Q: What does HSE give for Zn3CoTe4O12 [P-1]?
A: The theoretical band gap is 4.11 eV.

Q: What does r²SCAN give for neutral interstitial Ca (Caᵢ) in tetragonal BiCa₈Sb₅ [I4̄] (28-atom cell)?
A: The largest shift of a host atom is 0.421 Å.

Q: What does r²SCAN give for a P dopant on a Sb site (PSb) in tetragonal Li₃SbS₄ [I4̄2m] (1 in 8)?
A: The lattice constant a is 5.641 Å, the lattice constant c is 10.82 Å, the mean distance from the doped site to its 4 nearest neighbours is 2.059 Å and the change in volume per atom is -1.289 %.

Q: What does GGA-PBEsol give for the (112̄0) face of rhombohedral Cu₂NiSr [R3m] (8.2 Å film)?
A: The work function is 3.50 eV.

Task: estimate the BLYP result for a Sc dopant on a La site (ScLa) in anti-ThCr2Si2-type BiLa₂O₂ (1 in 10) (remark: doubtful: it includes the strain energy of another functional's geometry).
Answer: substitution energy 0.63 eV

Task: estimate the DFT-LDA result for the (110) face of tetragonal NbTiO₄ [I4₁md] (7.1 Å film).
Answer: density of states within about 0.2 eV of the Fermi level 0.309 states/eV per atom

Q: What does PBEsol+DMFT give for a (001)-cut slab of AgFe₂S₃ (about 11 Å thick, with Se for the outermost S)?
A: The largest lasting moment of a d shell in the paramagnet is 2.301 μB and the largest instantaneous moment of a d shell is 2.634 μB.

Q: What does r²SCAN give for a Ru dopant on a Fe site (RuFe) in tetragonal NiFeMn₂ [P4/mmm] (1 in 8)?
A: The lattice constant a is 2.888 Å, the lattice constant c is 5.853 Å, the mean distance from the doped site to its 8 nearest neighbours is 2.538 Å and the change in volume per atom is 1.346 %.

Task: estimate the r²SCAN result for tetragonal GaNi₅Se₈ [I4̄m2].
Answer: lattice constant a 7.148 Å and lattice constant c 10.10 Å

Q: What does r2SCAN+SOC give for tetragonal In₃Pd₁₂Hf [P4/mmm]?
A: The density of states within about 0.4 eV of the Fermi level is 0.594 states/eV per atom.

Task: estimate the r2SCAN+SOC result for the (100) face of tetragonal AuZr₈ [I4/mmm] (4.8 Å film).
Answer: density of states within about 0.2 eV of the Fermi level 1.615 states/eV per atom

Q: What does SOGGA give for monoclinic ordered CaPdAs₀.₅P₀.₅ [Cm]?
A: The density of states within about 0.4 eV of the Fermi level is 0.451 states/eV per atom.

Q: What does SevenNet-l3i5 (machine-learned potential) give for a Fe dopant on a Ge site (FeGe) in stannite-type ZnCu₂GeS₄ (1 in 4)?
A: The substitution energy is 0.29 eV.

Q: What does r²SCAN give for the (010) face of monoclinic Sn₃Co₂Y₃ [C2/m] (10.8 Å film)?
A: The surface energy is 1.55 J/m2.

Q: What does HISS+SOC give for cubic GaCuGe [F4̄3m]?
A: The density of states within about 0.2 eV of the Fermi level is 0.261 states/eV per atom and the mean Fermi velocity is 12.97 10⁵ m/s.

Task: estimate the r²SCAN result for tetragonal ordered VMo₀.₅W₀.₅O₅ [P4̄].
Answer: net moment 0.14 μB/atom

Q: What does DFT-LDA give for a freestanding sheet of trigonal CdAt₂ [P3̄m1] (3 layers)?
A: The ionization energy is 6.06 eV.

Q: What does HSE06+D3(BJ) give for a freestanding sheet of monoclinic MoTiS₄ [Cm] (1 layer)?
A: The theoretical smallest direct gap is 0.485 eV.

Task: estimate the vdW-DF2 result for IrAgBi2O8 [P2/m].
Answer: density of states within about 0.4 eV of the Fermi level 0.539 states/eV per atom

Task: estimate the BLYP result for a (001)-cut slab of SrS (about 15 Å thick).
Answer: ionization energy 4.30 eV

Q: What does r2SCAN+D3(BJ)-ATM give for the (112̄0) face of rhombohedral Sn₂Pd₄MgSr [R3̄m] (9.0 Å film) (remark: doubtful)?
A: The density of states within about 0.2 eV of the Fermi level is 0.433 states/eV per atom.

Q: What does AM05 give for the (10-10) surface of TaWCo4 [P-3m1] (8.1 Å film)?
A: The density of states within about 0.2 eV of the Fermi level is 1.394 states/eV per atom.

Q: What does GGA-PBEsol give for a Zr dopant on a Sc site (ZrSc) (next to 9 Ag and 1 Au) in tetragonal Ag₃AuSc₂ [P4mm] (1 in 8)?
A: The substitution energy is 0.65 eV.

Q: What does GGA-PBEsol give for the (110) face of cubic Zn₂AgSc [F4̄3m] (11.3 Å film) (remark: doubtful)?
A: The density of states within about 0.2 eV of the Fermi level is 0.539 states/eV per atom.